With HISS, we obtain for near-interfacial V_O in an amorphous ZrO$_{2}$/Al$_{2}$O$_{3}$ bilayer, both layers amorphous (a-ZrO$_{2}$ side of interface 1, d = 0.6 Å) (remark: one site in one model; a lower structure may be missing; the same calculation in HSE06 missed its lab check) a trap energy E$_{T}$ − E$_{V}$ for the +2/+1 transition, with respect to the a-ZrO$_{2}$ valence band of 4.58 eV.
With DFT-r2SCAN, we obtain for an O vacancy near the interface of amorphous ZrO2 on amorphous SiO2 (2.0 Å into the amorphous ZrO2 from interface 2, at a site bonded to 3 Zr) (remark: one site in one model; one charge is only metastable; the glass itself may hold the carrier; not converged with the cell's size; a lower structure may be missing; the same calculation in HSE06 missed its lab check) a trap energy E$_{T}$ − E$_{V}$ for the +2/+1 transition, with respect to the a-ZrO$_{2}$ valence band of 4.07 eV.